Calculated properties

crystal & space group & system & method & remark & net moment [μB per atom] \\
\hline
Fe₂Ga₂S₅ & P6₃/mmc & 2D form, layer count 1 & rVV10 & not the ground state & 0.73 \\
(101̄0) D019 TiCo₃ surface & P6₃/mmc & 8.7 Å slab & DFT-PBEsol & - & 0.74 \\
LuFe₄Ge₂ & P4₂/mnm & - & WC & - & 0.55 \\
(110) CoNi₅Cu₄ surface & P4/mmm & 3.5 Å slab & DFT-HSE06 & doubtful: the cells may be in different spin or electronic states, so their differences needn't come from the stated change & 0.62 \\
(101̄0) Mn₂AlO₆ surface & P3̄1m & 4.1 Å slab & DFT-r2SCAN & - & 0.56 \\
(100) BaCoAuP surface & P4/nmm & 7.6 Å slab & BEEF-vdW & - & 0.00 \\
(0001) Fe₂Co₂Ge surface & R3̄m & 12.4 Å slab & DFT (LDA) & - & 1.54 \\
Mn₄Pt₄Ni₅ & I4/m & - & DFT-PBEsol & not the ground state & 1.26 \\